Calculated properties

Crystal  Symmetry  Functional  Distance to the next valence band [eV]
CuScOSe  P222₁  r²SCAN  0.00